Simulation summary

At the HSE12 level, CoRh2Hf [P4/mmm, tetragonal] shows a computed VBM–CBM gap of 0.00 eV.